First-principles data

* Ir3Ti4W (space group Im-3m): anisotropic Eliashberg theory in PBEsol, with spin-orbit coupling anisotropic Eliashberg Tc with SOC 4.8 K
* BiO2Sc2 (space group I4/mmm): anisotropic Eliashberg theory in PBEsol, with spin-orbit coupling anisotropic Eliashberg Tc with SOC 0.4 K